Simulation summary

Nb5W4 (I4/mmm)
functional: r²SCAN
formation energy: -0.04 eV per atom

HoIn₁₅Sb₁₆ (#8)
functional: r2SCAN+rVV10
formation energy: -0.22 eV per atom

Hg₈Cd₁₅MoSe₁₆S₈ (#1)
functional: r2SCAN+rVV10
formation energy: -0.50 eV per atom

Dy₂Cu₂Sn (#127)
functional: r²SCAN
formation energy: -0.52 eV per atom

BaSrMgWO₆ (#216)
functional: r²SCAN
formation energy: -3.02 eV per atom

Ag₈MnAs₇Se₁₆ (#2)
functional: r2SCANh
formation energy: -0.16 eV per atom

Bi₆MoO₁₂ (#148), no spin
functional: r²SCAN
formation energy: -1.48 eV per atom

Y2CdTe (Cmcm)
functional: r²SCAN
formation energy: -0.96 eV per atom

RbBaTaS₄ (#62)
functional: r²SCAN
formation energy: -1.74 eV per atom

AgAsSe₃F₆ (#12)
functional: r2SCAN+rVV10
formation energy: -1.57 eV per atom

Cu₁₇Sn₂ (#166)
functional: r²SCAN
formation energy: 0.10 eV per atom

MgGa₂SiN₄ (#31)
functional: optB86b-vdW
formation energy: -0.95 eV per atom

Ba₃FeNb₂O₉ (#164)
functional: r²SCAN
formation energy: -2.98 eV per atom

Bi₁₂In₃CrO₂₈ (#1)
functional: r²SCAN
formation energy: -1.33 eV per atom

Rh₂GeAs (#26)
functional: r²SCAN
formation energy: -0.60 eV per atom

β-Y2Si2O7 (C2/m)
functional: r²SCAN
formation energy: -3.50 eV per atom

3R-copper scandium oxide
functional: HSE
formation energy: -2.53 eV per atom

CaZrMn₄Si₄ (#123)
functional: r²SCAN
formation energy: -0.51 eV per atom

cubic SrMoO3 (Pm-3m)
functional: r²SCAN
formation energy: -2.65 eV per atom
measured: formation enthalpy = -306 kcal/mol, or -2.65 eV/atom (298 K)

HfTa₂Te₆ (#12)
functional: r2SCAN+D4
formation energy: -0.58 eV per atom

Zr₂ZnGa₂ (#127)
functional: r²SCAN
formation energy: -0.57 eV per atom

Ti6InBi (Pm-3)
functional: r²SCAN
formation energy: -0.20 eV per atom

BiSc3Te2 (Immm)
functional: r2SCAN+rVV10
formation energy: -1.16 eV per atom

NaTlS₃ (#36)
functional: r2SCAN+rVV10
formation energy: -0.48 eV per atom